DFT results

- HfTaAl<sub>4</sub> [F-43m], neutral Al vacancy, 24-atom cell, from the pure elements: LDA (remark: doubtful: it includes the strain energy of another functional's geometry) E<sub>form</sub> 0.64 eV